DFT-PBEsol predicts that the trigonal AlInCO(11-20) surface (P3m1) (5.1 Å film) has a mean distance to the nearest neighbour of 1.925 Å, a distance between the film's outermost nuclei of 3.687 Å and a shortest distance between two atoms of 1.779 Å. revPBE predicts that rhombohedral Al2NP (R-3m) has a density of states within about 0.2 eV of the Fermi level of 0.199 states/eV per atom and a mean Fermi velocity of 8.005 10⁵ m/s. DFT-PBE gives CdZnSn2O6 (R3) an elastic constant C33 of 157.7 GPa, an elastic constant C44 of 18.28 GPa, a Poisson's ratio (Hill average) of 0.370, a longitudinal speed of sound in a polycrystal of 5.085 km/s, a transverse speed of sound in a polycrystal of 2.308 km/s and an elastic Debye temperature of 332.2 K. SevenNet-l3i5 (machine-learned potential) gives tetragonal In8NiCuAg2 (P422) a formation energy of 0.0 eV per atom. PET-OMat-S (machine-learned potential) gives Ti substituting for Ta in CaTaFe4 (F-43m) (1 in 4) a substitution energy of -0.4 eV. HSE06@PBE predicts that the AlAs(110) surface (16.2 Å film) has an ionization potential of 5.7 eV. When AlAs (F-43m) is measured, the ionisation energy is 6 eV. DFT-PBE gives the Ni(111) surface (12.2 Å film) a surface energy of 1.9 J/m². Experimentally, Ni (Fm-3m) has a mean surface energy of 2.28 J/m² (crystal-vapor). MACE-MPA-0 (machine-learned potential) predicts that neutral v_Te in a sheet of InTe (36-atom cell, Te-rich) has a formation energy of 2.0 eV. HSE06@PBE predicts that the GaP(110) surface (9.7 Å film) has an electron affinity of 4.1 eV. Experimentally, it has an electron affinity of 3.45 eV (single crystal, (110) face, cleaved surface, approximate preliminary value, photoemission). GLLB-SC predicts that a 2D sheet of HgSbSeS2 has a mean electron effective mass of 0.40 electron masses. DFT-PBE predicts that a sheet of In4Te2SeS has a formation energy of -0.4 eV per atom. PW91 gives the orthorhombic NiCoGeSi(010) surface (Pmn21) (16.0 Å film) a calculated band gap of 0.0 eV. DFT-PBE gives Cr substituting for Mn in Sc2MnSe4 (I41/amd) (1 in 4) a substitution energy of 0.9 eV. PET-OMat-S (machine-learned potential) gives the (110) surface of MnFe2Ni (Pmmm) (4.1 Å film) a surface energy of 2.3 J/m². DFT (LDA) predicts that orthorhombic TiZrPb2O6 (Amm2) (remark: doubtful: it includes the strain energy of another functional's geometry) has a formation energy of -2.8 eV per atom. DFT-PBEsol gives tetragonal Cu6Ca2P5 (I4/mmm) a density of states within about 0.4 eV of the Fermi level of 0.203 states/eV per atom.